{"formula": "NaLiBi2O6", "sg": "R3", "xc": "DFT (PBE)", "density [g/cm³]": 6.888, "mean distance to the nearest neighbour [Å]": 2.140, "lattice constant a [Å]": 5.596, "lattice constant c [Å]": 14.50, "mean distance from the Bi site to its 3 nearest neighbours [Å]": 2.120}
{"formula": "SrTiNi₂P₂", "sg": "R3m", "xc": "DFT (PBEsol)", "density [g/cm³]": 5.202, "mean distance to the nearest neighbour [Å]": 2.369, "lattice constant a [Å]": 3.887, "lattice constant c [Å]": 23.04, "mean distance from the P site to its first shell of neighbours [Å]": 2.342}
{"formula": "Re₄SSe₅Te₂", "sg": "Pm", "xc": "PBE+D3(BJ)", "density [g/cm³]": 9.593, "mean distance to the nearest neighbour [Å]": 2.507, "lattice constant a [Å]": 5.963, "lattice constant b [Å]": 3.157, "lattice constant c [Å]": 13.12, "β of the conventional cell [°]": 90.32}
{"formula": "Mg₅ZnTe₆", "sg": "P31m", "xc": "DFT (r2SCAN)", "density [g/cm³]": 4.013, "mean distance to the nearest neighbour [Å]": 2.737, "lattice constant a [Å]": 7.845, "lattice constant c [Å]": 7.396, "mean distance from the Mg site to its 4 nearest neighbours [Å]": 2.795}
{"formula": "ThSb₂", "sg": "P4/nmm", "experimental value": "a = 4.353, c = 9.172 Å (Cu2Sb type (C38), X-ray diffraction)", "xc": "DFT (r2SCAN)", "density [g/cm³]": 8.823, "mean distance to the nearest neighbour [Å]": 3.187, "lattice constant a [Å]": 4.407, "lattice constant c [Å]": 9.218, "mean distance from the Sb site to its first shell of neighbours [Å]": 3.241}
{"formula": "fluorite TiO₂", "sg": "Fm-3m", "experimental value": "TiO2 (rutile, P42/mnm): density = 4.3 g/cm³", "xc": "DFT (LDA)", "density [g/cm³]": 4.972, "mean distance to the nearest neighbour [Å]": 2.054, "lattice constant a [Å]": 4.743, "mean distance from the Ti site to its 8 nearest neighbours [Å]": 2.054}
{"formula": "MnFe₃", "sg": "Pm-3m", "xc": "DFT (r2SCAN)", "density [g/cm³]": 7.217, "mean distance to the nearest neighbour [Å]": 2.625, "lattice constant a [Å]": 3.713, "mean distance from the Fe site to its 12 nearest neighbours [Å]": 2.625}
{"formula": "TaNbC", "sg": "P2/m", "xc": "DFT (PBE)", "density [g/cm³]": 11.24, "mean distance to the nearest neighbour [Å]": 2.195, "lattice constant a [Å]": 4.973, "lattice constant b [Å]": 3.130, "lattice constant c [Å]": 10.85, "β of the conventional cell [°]": 90.03}